First-principles data

* ordered Ge$_{0.5}$Si$_{2}$Sn$_{0.5}$C$_{2}$ (Imm2, no. 44), biaxial ε$_{∥}$ = -3%, (001) plane: GGA-PBE (remark: doubtful: the k-mesh, or the interpolation on it, may be too coarse) N(E) within ~0.2 eV of E$_{F}$ 0.149 states/eV per atom